formula & symmetry & case & functional & remark & result \\
\hline
AuCrTe$_{2}$ & R$\bar{3}$m & - & PBEsol & - & elastic constant C12 24.18 GPa; elastic constant C13 48.44 GPa; elastic constant C33 217.9 GPa; elastic constant C44 6.48 GPa; largest spin moment on one atom 2.988 μB; Poisson's ratio (Hill average) 0.367 \\
V2Ru & P-3m1 & neutral V vacancy (next to 5 Ru and 9 V), 36-atom cell, V-rich & PBEsol & - & defect formation energy 3.12 eV \\
MgHfAs2 & R3m & Se substituting for As (site 1 of 2), 1 in 32 & MS1 & - & density of states within about 0.4 eV of the Fermi level 0.235 states/eV per atom \\
(010) BaC$_{2}$ surface & C2/c & t$_{film}$ = 7.1 Å & HSE06 & doubtful: the cells may differ in a second way, such as a distortion that only some of them made, so their differences needn't come from the stated change & calculated band gap 3.12 eV \\
Ir2Rh & I4/mmm & (110) surface, 9.5 Å film & PBEsol & - & density of states within about 0.2 eV of the Fermi level 1.220 states/eV per atom \\
Mg$_{2}$Ir$_{2}$Li$_{3}$Zn & C222 & - & LDA & doubtful: it includes the strain energy of another functional's geometry & energy of mixing from MgIrZn2 and MgIrLi2 in the I4/mmm structure -32.78 meV/atom \\
Co$_{2}$PdCuO & P4/mmm & - & SevenNet-0 (machine-learned potential) & doubtful: the cell and its end members may not have kept one structure & energy of mixing from Pd3CuO and Co3CuO in the Pm-3m structure -162.3 meV/atom \\
LaAsP & P2$_{1}$/c & - & r2SCAN+SOC & - & energy of formation -1.24 eV per atom \\